According to r2SCAN+rVV10, the band of the O-H stretch of weakly hydrogen-bonded OH bonded to Si (4 modes per cell) at the reacting site before the step O-MoOCl3* + H2O → O-MoOCl2(OH)* + HCl (earlier: MoOCl4 binds at O-H and loses Cl as HCl) on (101) surface of α-cristobalite SiO2 with 4.9 Q³ silanols/nm² (1.6 nm² cell) (remark: such values missed their lab check in r2SCAN+rVV10) has a harmonic wavenumber of the band's lowest mode of 3729 cm-1, a harmonic wavenumber of the band's highest mode of 3792 cm-1, a harmonic wavenumber (as seen by a field normal to the surface) of 3777 cm-1 and a harmonic wavenumber (as seen by a field parallel to the surface) of 3746 cm-1.